DFT results

Calculations on a nanosheet of monoclinic HfZrS₄ in No. 10 (1 layer) with PBE+D3(BJ) yield a cleavage energy of 0.40 J/m².
Calculations on a nanosheet of trigonal WSeTe in No. 164 (2 layers) with r2SCAN+D3(BJ) yield a cleavage energy of 0.49 J/m².